According to HSEsol, YMn2Ga4(101) surface (No. 139) (8.0 Å thick) has a magnetic moment of 1.13 μB/atom.
At the DFT (PBEsol) level, HfVZrCrN4 (No. 25) shows a magnetic moment of 0.44 μB/atom.
At the BEEF-vdW level, Fe2Ni (No. 62) shows a magnetic moment of 1.96 μB/atom.
At the PBEsol+U level, the (001) surface of MnTiO3 (Pnma) (10.2 Å film) (remark: not the ground state) shows a magnetic moment of 1.00 μB/atom.
According to r2SCAN meta-GGA, the (11-20) surface of Ru2IrCo4 (R3m) (3.9 Å film) has a magnetic moment of 1.40 μB/atom.
At the r²SCAN+D3(BJ)-ATM level, 2H-vanadium diselenide (No. 194) shows a magnetic moment of 0.33 μB/atom.
At the DFT (PBEsol) level, PdNiF6(11-20) surface (No. 148) (4.9 Å thick) shows a magnetic moment of 0.25 μB/atom.
At the HSE12s level, Ni3Fe (No. 123) shows a magnetic moment of 1.45 μB/atom. When Ni3Fe (Cu3Au type, Pm-3m) is measured, the saturation moment per atom is 1.2 μB (0 K, ordered state).
At the r2SCAN meta-GGA level, Co5Pt2(100) surface (No. 12) (8.0 Å thick) shows a magnetic moment of 1.55 μB/atom.
At the HSEsol level, FeZn2(001) surface (No. 141) (21.8 Å thick) shows a magnetic moment of 0.91 μB/atom.
According to r²SCAN+rVV10, Tl2MnCl2Br4(101) surface (No. 139) (5.7 Å thick) has a magnetic moment of 0.33 μB/atom.
At the TASK level, CrAsTe (No. 198) shows a magnetic moment of 1.00 μB/atom.
At the HSE03 level, Fe5Pt4Pd(110) surface (No. 123) (7.6 Å thick) shows a magnetic moment of 1.88 μB/atom.
At the PBEsol+U level, CaPuO4(11-20) surface (No. 166) (5.8 Å thick) shows a magnetic moment of 0.33 μB/atom.
At the HSE06 hybrid DFT level, WCoRh7 (No. 42) shows a magnetic moment of 0.14 μB/atom.
According to HSE06 hybrid DFT, VSn2(0001) surface (No. 181) (4.9 Å thick) has a magnetic moment of 1.17 μB/atom.